Calculated properties

DFT (PBE) predicts that PbMgSSe [R3m, No. 160] has an atomic volume of 28.2 Å³ per atom.
DFT (PBE) gives NbNiGe2Si2 [F222] an atomic volume of 14.9 Å³ per atom.